Calculated properties

Compound & Symmetry & Functional & Result \\
\hline
tetragonal MgO$_6$RuSb & P4$_2$nm & DFT-r2SCAN & root-mean-square displacement of magnesium along the c axis at 298 K 0.060 Å; √⟨u_⊥c²⟩ of Mg at 298 K 0.072 Å; root-mean-square displacement of ruthenium along the c axis at 298 K 0.046 Å; √⟨u_⊥c²⟩ of Ru at 298 K 0.052 Å; root-mean-square displacement of antimony along the c axis at 298 K 0.048 Å; √⟨u_⊥c²⟩ of Sb at 298 K 0.054 Å \\
orthorhombic CaVO3 & Pnma & r²SCAN+U & RMS atomic displacement (O, a axis, 298 K) 0.078 Å; r.m.s. amplitude of vibration of oxygen parallel to the b axis at 298 K 0.081 Å; root-mean-square displacement of oxygen along the c axis at 298 K 0.078 Å \\